{"compound": "tetragonal In₄Mg₂Nb", "space_group": "I4/mmm", "method": "DFT-r2SCAN", "absorption of a small sphere in water (400 to 700 nm) [μm²/μm³]": 10, "absorption of a small sphere in water (700 to 1350 nm) [μm²/μm³]": 7.7}
{"compound": "monoclinic Ba₃Ga₄In", "space_group": "C2/m", "method": "DFT-r2SCAN", "colour CIELAB (L*)": 75, "colour CIELAB (a*)": 1, "colour CIELAB (b*)": 4, "colour CIELAB (C*)": 4}
{"compound": "trigonal Ga₂Mg₃Pd₄", "space_group": "P3̄m1", "method": "DFT-r2SCAN", "resistivity times mean free path along worst axis [×10⁻¹⁶ Ω m²]": 13.7}
{"compound": "monoclinic Co₃NiO₈Pb", "space_group": "C2/m", "method": "DFT-HSE06", "sizes of the largest moments within atomic spheres (Ni) [μB]": 1.65, "sizes of the largest moments within atomic spheres (Co) [μB]": 0.97}
{"compound": "triclinic C₁₀H₁₆N₄O₉Pb", "space_group": "P1̄", "method": "r2SCAN+rVV10", "field gradient Vzz (Pb) [×10²¹ V/m²]": -5.45, "field gradient's asymmetry (Pb)": 0.50}
{"compound": "monoclinic Au₄Sc₃Si₂", "space_group": "C2/m", "method": "DFT-r2SCAN", "interband ε2 (3 eV)": 13, "interband ε2 (5 eV)": 9.8}
{"compound": "tetragonal CuGa₃Sn₄Sr₂", "space_group": "P4̄m2", "system": "119Sn Mössbauer effect", "method": "DFT-r2SCAN", "mean isomer shift against CaSnO3 or SnO2 [mm/s]": 2.13}
{"compound": "SrLa3Mn4O12", "space_group": "Im-3m", "method": "r2SCAN+U", "absorption of a small sphere in water (400 to 700 nm) [μm²/μm³]": 16, "absorption of a small sphere in water (700 to 1350 nm) [μm²/μm³]": 23}
{"compound": "Ba4GaSn", "space_group": "P-1", "system": "119Sn Mössbauer spectrum", "method": "DFT-r2SCAN", "mean isomer shift against CaSnO3 or SnO2 [mm/s]": 1.95}
{"compound": "monoclinic La₄N₂S₃", "space_group": "C2/c", "method": "r2SCAN shifted to the HSE06 gap", "refractive index at long wavelengths": 2.48, "electronic permittivity": 6.13, "refractive index at 589 nm": 2.64, "birefringence at long wavelengths": 0.068, "birefringence at 589 nm": 0.087, "onset of direct absorption at 1 per μm [eV]": 2.70}
{"compound": "orthorhombic F₁₁MnPb₂", "space_group": "Ibam", "method": "DFT-r2SCAN", "mean spins with what they induce (Mn) [μB]": 4}
{"compound": "LaScSb2", "space_group": "R-3m", "method": "DFT-HSE06", "theoretical band gap [eV]": 0.0}
{"compound": "V4SiC2P", "space_group": "P-6m2", "method": "DFT-r2SCAN", "permittivity at 633 nm (ε1)": -0.25, "permittivity at 633 nm (ε2)": 20}
{"compound": "trigonal CeNiO₈V₂", "space_group": "P3̄m1", "method": "DFT-HSE06", "theoretical least direct gap [eV]": 3.08}
{"compound": "monoclinic AlAuCa₂", "space_group": "P2₁/m", "method": "DFT-r2SCAN", "mean Bader basin volume (Ca) [Å³]": 16.3, "mean Bader basin volume (Au) [Å³]": 43.6, "mean Bader basin volume (Al) [Å³]": 31.9}
{"compound": "GaSiTe3", "space_group": "P-31m", "method": "r2SCAN+rVV10", "elastic constant (C11) [GPa]": 92.2, "elastic constant (C12) [GPa]": 33.3, "elastic constant (C13) [GPa]": 8.9, "elastic constant (C33) [GPa]": 30.3, "elastic constant (C44) [GPa]": 7.6, "elastic constant (C15) [GPa]": 0.3}